Calculated properties

With PBE+U, we obtain for CdCrAlO4 (Imma) a formation enthalpy of -2.49 eV per atom.
With DFT (PBEsol), we obtain for In2CeAs2 (P-3m1) (remark: doubtful: it includes the strain energy of another functional's geometry) a formation enthalpy of -0.34 eV per atom.